bilayer of GaSe-type GaInS2 (S-Ga-In-S from the bottom) on SnS2 midway between AbC AccA and AbC BaaB stacking, sites labeled bottom to top, uppercase for anions and lowercase for cations, strained to the same lattice parameter; LDA (remark: not checked against measurements); energy relative to AbC AccA stacking: 19.25 meV per unit cell; vertical distance between the nearest atomic planes of adjacent layers: 3.033 Å; potential step (top vacuum minus bottom vacuum): -350.1 mV